r²SCAN+D4 predicts that the point defect Te_{As} (site 4 of 4) in AlB3As4 (#160) (1 of 16 replaced) has a substitution energy E_sub of 2.08 eV.
r2SCAN meta-GGA gives the point defect Si_{P} (6-fold site) in KP (#19) (1 of 16 replaced) (remark: doubtful) a theoretical largest energy gap near the Fermi level of 0.708 eV.